Calculated properties

Task: estimate the HSE result for Y4PdPtAl2 (Pmm2, no. 25) (1 + 1 superlattice).
Answer: density of states within about 0.4 eV of the Fermi level 0.688 states/eV per atom

Q: What does GGA-PBEsol give for RbO (Cmce, no. 64)?
A: The volume is 21.6 Å³/atom.